First-principles data

* amorphous SiO2 with a surface OH density of 4.1 nm⁻², band of the symmetric C-H stretch of CH3 bonded to O (the higher in wavenumber of 2 such; one mode per cell) at the reacting site after the step O-H* + O-Hf(OMe)3* → (O)2Hf(OMe)2* + MeOH (earlier: Hf(OMe)4 monomer binds at O-H and loses OMe as MeOH), lateral cell size 1.5 nm²: rev-vdW-DF2 (remark: not checked against measurements; one small patch, and a learned potential made the glass; the product may have lower forms) infrared intensity per cell for polarization perpendicular to the surface 61 km/mol